Calculated properties

Compound & Space group & System & Theory & Remark & Result \\
\hline
β-Ga2O3 & - & nitrogen-germanium pair (N(O)–Ge(Ga)), charge +1, spin 1/2, on the Ga site with 4 O at a mean 1.84 Å and the O site with 3 Ga at a mean 1.87 Å, about C1 symmetry, nucleus: Ga with 5 O at 1.94 to 2.09 Å and 1 N at 2.01 Å, 2.01 Å from the atom with the most spin & hybrid DFT (HSE06) & the isotropic part lacks core polarization & A_iso(⁶⁹Ga) -80.5 MHz; ⁶⁹Ga anisotropic hyperfine parameter b (A∥ = a + 2b) -1.34 MHz \\
reaction of the ZrO2 model cluster Zr(OH)3-OZr(OH)3 with HF2⁻ and NH4⁺ in water that breaks the Zr–O bond & - & pathway with the new ligand coordinating to the metal first, 3 additional explicit waters, preformed etchant complex at 1 mol/L & LC-ωPBE-D3(BJ)/SMD//B3LYP-D4 & this method missed its lab check; the change with temperature is unreliable; the metal has fewer neighbors than in many solids, so may react far more easily than its film; the metal may hold too few waters; ωB97M-V's barriers on metals are below measured ones; forms with a further bridge, which can be much lower, were left out & log10 of the per-bond transition state theory rate in s⁻¹ at 80 °C with 1 M preformed etchant complex 5.9 \\
otherwise clean GaN(10-10), with one Si atom in the nearest like top site that isn't bonded to the site & - & reaction H* + H* → H2(g) (recombinative desorption) at two bonded surface atoms (Ga-H and N-H), 1.32 nm² cell & RPBE//r2SCAN+rVV10 & r2SCAN+rVV10 missed its lab check on barriers & energy barrier 2.40 eV; backward barrier from the adsorbed products 0.79 eV \\
(001)-oriented polar orthorhombic ZrO2 (space group Pca2_1) between short-circuited (110)-oriented molybdenum electrodes & - & 8 cation planes thick, bcc Mo strained to fit the film, abrupt single-domain model, polarization counted from cubic fluorite, with 1/2 O added and 1/2 H added for each outermost cation at its top interface, at the top electrode & PBEsol with a finer k-mesh on r2SCAN+rVV10 geometries & the same calculation in r2SCAN+rVV10 missed its lab check; includes any change in the interface's bonding & n-type SBH difference between polarization states (away from minus toward the electrode) -0.09 eV \\
bare β-Si3N4(0001) & - & reaction BCl3 → BCl2* + Cl* (dissociative adsorption), 1.50 nm² cell & HSE06-D3(BJ)//r2SCAN+rVV10 & not checked against measurements & initial-state adsorption energy ΔE_ads (negative if energetically favourable) -2.03 eV; reaction energy ΔE_r with respect to the isolated reactants -4.61 eV \\
antipolar orthorhombic (Pbca) ZrO2 co-doped with 3.12 cat.% Ca and 6.25 cat.% Nb & - & unstressed, disorder represented by a single Zr29Nb2CaO64 quasirandom cell & HSE06 on r2SCAN+rVV10 geometries & not checked against measurements & ΔE vs. Pca2_1 -7.3 meV per formula unit \\
CF2 on clean amorphous Al2O3 & - & intact molecule, surface coverage 0.90 nm^-2 & HSE06-D3//r2SCAN+rVV10 & not checked against measurements; one small patch, and a learned potential made the glass; at best metastable, as a reacted form is lower in r2SCAN+rVV10 & E_ad (negative values indicate attraction to the surface) -1.71 eV \\
N on O's site in amorphous Ga-Zn oxide (Ga:Zn = 2:1) & - & charge -1, as a nitride ion, with N bonded to Ga at 1.82 Å, Ga at 1.82 Å, Zn at 1.92 Å & DFT (r2SCAN) & a learned potential made the glass & highest harmonic wavenumber of the defect with the host atoms frozen 811 1/cm; Bader effective charge of that N -1.60 e \\
fluorinated MgO(111), 13.1/nm² bridging F, 2.2/nm² adsorbed HF & - & lateral cell area of 0.92 nm² & HSE06//r2SCAN+rVV10 & - & vacuum-referenced VBM of the slab's upper half -9.54 eV; conduction band minimum of the slab's upper half relative to vacuum -2.37 eV \\
amorphous oxide with a metal composition of In:Ga:Zn = 1:1:4 & - & Zn atom (bonded to 4 O; 2.98 Å from the defect) at interstitial H (charge -1; as a hydroxyl; nearest metals Ga at 2.5 Å, Zn at 2.6 Å, Zn at 2.6 Å, Zn at 2.9 Å and Ga at 2.9 Å) & DFT (r2SCAN) & not checked against measurements; a learned potential made the glass; it may ionize in a larger cell; metals trap two of the electrons, and in HSE06 such forms are almost never as stable as charge +1; without the cell's charged background, about 0.2 eV higher per unit of positive charge; with the core hole its sign may differ & Zn 1s BE shift (initial state only) vs. mean Zn BE of the defect-free film 0.51 eV; initial-state Zn 1s core-level binding energy shift relative to the same atom in the defect-free structure 0.35 eV \\
GaN & - & zinc-indium pair (Zn(Ga)–In(Ga)), charge 0, spin 1/2, about Cs symmetry, nucleus: Zn with 4 N at 1.98 to 2.13 Å, part of the defect, 2.13 Å from the atom with the most spin & hybrid DFT (HSE06) & - & C_Q(⁶⁷Zn) 38.7 MHz; EFG asymmetry (V_xx − V_yy)/V_zz 0.17; N↑ − N↓ in the atom's Voronoi cell 0.040 electrons; integrated s spin density inside the atomic PAW sphere -0.012 electrons; N_p↑ − N_p↓ in the atom's PAW sphere 0.013 electrons; integrated d spin density inside the atomic PAW sphere 0.045 electrons \\
amorphous oxide with a metal composition of In:Ga:Zn = 3:2:1 & - & Ga atom (neighbours O at 1.84, 1.87, 1.87 and 1.89 Å; nearest metal Ga at 3.15 Å; 1.72 Å from the defect) at an O vacancy (charge +2; the missing O was bonded to 1 In and 2 Ga; nearest metals Ga at 1.7 Å, In at 2.4 Å, Ga at 2.9 Å, Ga at 3.0 Å and In at 3.4 Å) & DFT (r2SCAN) & not checked against measurements; a learned potential made the glass; includes a lasting rearrangement of the glass; without the cell's charged background, about 0.2 eV higher per unit of positive charge; with the core hole its sign may differ & Ga 1s BE shift (initial state only) vs. mean Ga BE of the defect-free film 0.26 eV; initial-state Ga 1s core-level binding energy shift relative to the same atom in the defect-free structure 0.31 eV \\
orthorhombic Rh2Si & Pnma & Co2Si prototype, b < a < c setting, pure shear stress on (010) along [001], other strains free to relax & RPBE & the same calculation in r2SCAN missed its lab check; the functionals may not fail in the same way; the crystal gives way abruptly & ideal shear strength τ_max (first peak of true stress vs. strain) 8.98 GPa \\
vapor-phase ligand metathesis of ScBr3 with Ga(CH3)3 giving Sc(CH3)Br2 and Ga(CH3)2Br & - & - & PW6B95-D3(BJ)//ωB97X-D3(BJ) & not checked against measurements & ΔH_r(T = 298 K) 56.5 kJ/mol \\
the gas-phase dissociation TaCl4(NiPr2) → TaCl3(NiPr2) + Cl & - & - & B2GP-PLYP-D3(BJ)//ωB97X-D3(BJ) & not checked against measurements & energy required to break the bond at T = 0 K 3.79 eV \\
the reaction IrO(EtCp)* → Ir(EtCp)* + O* on Ir(100) & - & - & rev-vdW-DF2 & this method missed its lab check; an adsorbate's ring lies on the surface, and has nearly left its metal & barrier height from the adsorbed reactant to the transition state 0.59 eV \\
fifth transition state in the aqueous cleavage of the Si-N bond of SiF2-NH in the ring SiF2NH(SiH2NH) (a cluster model of silicon nitride) by water (helped by H3PO4) & - & 3 further explicit waters, etchant at 1 mol/L, associative path; at this point: Si-O breaks & B3LYP-D4/C-PCM & - & Si–N(leaving group) distance 1.975 Å; abs(ν_imag) 75 1/cm \\
CuAl2 & I4/mcm & C16 structure, in shear on (110) along [1-11], other stresses relaxed & RPBE & the same calculation in r2SCAN missed its lab check & ideal shear strength τ_max (first peak of true stress vs. strain) 5.64 GPa \\
hydroxylated wurtzite ZnO(10-10), with 3.0 terminal OH, 3.0 bridging OH and 3.0 H2O per nm² & - & Cl atom (in ClMoO2; bonded to Mo) of reacted MoO2Cl2 (split into ClHMoO3 (with OH from the slab, with no bond to the surface) and Cl (on Zn)), coverage 0.75 per nm² & HSE06 ΔSCF on r2SCAN+rVV10 geometries & its lab check passed, but had no case like this; other products may be lower & Cl 2p3/2 BE (vs. E_vac of the adsorbate-free surface, one-point calibration to experiment) 204.64 eV \\
hexagonal TaSi2 & P6_222 & tantalum-site palladium (Pd(Ta)) & DFT (r2SCAN) & - & Pd Bader charge -0.50 e; Pd magnetic moment 0 μB; relaxation volume -0.7 Å3; closest Pd-Si contact 2.60 Å; closest Pd-Ta contact 3.24 Å \\
a-Al2O3/a-InGaZn4O7 stack & - & added Zn atom (bonded to 4 O at 1.89 to 2.24 Å; 0.2 Å into the amorphous InGaZn4O7 from the interface) at Zn on Al's site (charge -1; 0.2 Å into the amorphous InGaZn4O7 from the interface) in a stack & PBEsol ΔSCF on HSE06 geometries & atoms' shifts narrowly missed their lab check; one small model of the interface & Zn 2p core-electron binding energy shift (ΔCEBE), zeroed at the interior average of the amorphous InGaZn4O7 film without the defect -0.47 eV; Zn 2p ΔBE (initial-state part, ref. mean BE inside a-InGaZn4O7 without the defect) -0.71 eV; Zn 2p binding energy shift arising from final-state effects, relative to the average line inside the amorphous InGaZn4O7 in the absence of the defect 0.24 eV \\
amorphous indium-zinc oxide (2:1 In:Zn) & - & O atom (neighbours Zn at 1.89 Å (which has 4 O), In at 2.12 Å (5 O), Zn at 2.13 Å (5 O), In at 2.32 Å (6 O)), sample 7, generated by quenching, no defect introduced, smeared by 1 eV, energy axis anchored to the peak position measured for ZnO & LAK with a full core hole on r2SCAN geometries & not checked against measurements; a learned potential made the glass & O K-edge XANES peak height (absolute cross section, peak 1 of 3) 1.17 Mb; O K-edge XAS intensity at the top of peak 2 of 3 (as a cross section) 0.89 Mb; σ_peak (O K-edge XAS, peak 3 of 3) 0.40 Mb \\
tetragonal HfSiO4 & I4_1/amd & fluorine-boron pair (F(O)–B(Si)), charge +1, spin 1/2, about Cs symmetry, nucleus: Hf with 8 O at 2.04 to 2.38 Å, 2.38 Å from the atom with the most spin & DD-PBE0 on HSE06 geometries & - & N↑ − N↓ in the atom's Voronoi cell -0.006 electrons \\
MoHCp adsorbed on Si-terminated Mo5Si3(110) & - & - & RPBE//rev-vdW-DF2 & the same calculation in rev-vdW-DF2 missed its lab check & formation energy (reference species: Mo(s), CH4(g), H2(g)) 5.13 eV \\
CH2NH on Al-terminated D0₂₃-ZrAl3(110) & - & - & rev-vdW-DF2 & - & zero-point energy change on adsorption (ΔZPE) 0.06 eV; q_Bader(ads) -1.48 e; work function shift on adsorption at 1 adsorbate per 1.47 nm² -0.08 eV; maximum harmonic vibrational wavenumber of the adsorbate 3312 1/cm \\
a single Ti adatom on bare InP(110) & - & - & transition-state theory on PBEsol with r2SCAN+rVV10's prefactor & the same calculation in r2SCAN+rVV10 missed its lab check on barriers; the adatom is only metastable, as it can enter the surface; the adatom is metastable, as it's lower once it enters or rearranges the surface; it lies within the top layers, so is no ordinary adatom; assumes that the spin changes freely along the path & jump rate per path along the easiest diffusion direction at 25 °C 6.9e-08 s⁻¹; jump rate per path along the easiest diffusion direction at 100 °C 0.00077 s⁻¹; jump rate per path along the easiest diffusion direction at 250 °C 32 s⁻¹; jump rate per path along the easiest diffusion direction at 400 °C 12000 s⁻¹ \\
HfZrO4 & Pc & Al on Zr's site next to N on O's site, polar orthorhombic phase, Hf and Zr in alternate (001) planes, charge +3, spin 1/2, on the O site with 1 Hf and 2 Zr at a mean 2.11 Å, about C1 symmetry, nucleus: N with 2 O at 1.32 to 1.35 Å and 1 Al at 1.94 Å, part of the defect and with the most spin & hybrid DFT (HSE06) & - & isotropic hyperfine parameter A_iso of ¹⁴N 44.4 MHz; dipolar hyperfine coupling T of ¹⁴N (A∥ = A_iso + 2T) 35.5 MHz; ¹⁴N NQCC 4.79 MHz; EFG asymmetry (V_xx − V_yy)/V_zz 0.48; N↑ − N↓ in the atom's Voronoi cell 0.582 electrons; integrated s spin density inside the atomic PAW sphere 0.022 electrons \\
cubic OsSi & Pm-3m & free-standing [111] nanowire (d = 0.56 nm), 10 atoms per unit cell, composition Os5Si5 & RPBE on rescaled r2SCAN geometries & not checked against measurements; partly reconstructed from the ideal cut & energy per atom relative to the bulk crystal at 0 K 1.284 eV atom⁻¹; excess energy normalized by the nominal surface area at 0 K 2.24 J/m² \\
the gas-phase abstraction SiH3N(CH3)2 + CF3 → SiH2N(CH3)2 + CHF3 & - & - & ωB97X-D3(BJ) & - & entropy of activation at 298 K and 1 bar (doublet pathway, from separated reactants) -145.1 J/(mol K); zero-point energy correction to the activation enthalpy from separated reactants (doublet pathway) -6.8 kJ/mol \\
Mg at the Cu(111)/h-BN interface (coherent, 2 BN layers) & - & Γ = 1/0.66 atoms/nm², 1:1 interface supercell, twisted by 0°, BN lattice strained 0.7% and 0.7% & RPBE+D4 & the same calculation in r2SCAN missed its lab check; an idealized interface, with no sites tried inside the BN; its dispersion energy is unsure; its electronic state is unsure & ΔW_sep per solute atom (Rice-Wang), solute on the Cu fracture surface, negative for embrittlement -0.23 eV \\
Zr(NMe2)4 adsorbed on Si(111), with one Cl on each top Si atom & - & intact molecule, surface coverage 0.87 nm^-2 & r2SCAN+rVV10 & the gap nearly closes, so it's sensitive to the cell and method & deformation energy of the surface 0.01 eV; adsorbate contribution to the deformation energy 0.08 eV; interaction energy between the deformed adsorbate and the deformed surface -0.69 eV; adsorption energy contribution from nonlocal vdW correlation -0.52 eV \\
HF2⁻-induced splitting of Si(OH)3-N(CH3)SiH3 (SiCN model cluster) at its Si–N bond under aqueous conditions & - & explicit solvation by 3 further H2O, 1 mol dm⁻³ etchant, by an associative mechanism & ωB97M-V/SMD//B3LYP-D4 & this method missed its lab check & ΔE_elec of the reactant complex vs. separated reactants -58.5 kJ/mol; electronic energy of TS1 (Si–F bond formation) relative to the isolated reactants -28.0 kJ/mol; electronic energy of the adduct intermediate relative to the separated reactants -95.0 kJ/mol; ΔE(TS2, Si–N cleavage) relative to separated reactants -79.7 kJ/mol; ΔE_elec of the product complex vs. separated reactants -111.2 kJ/mol \\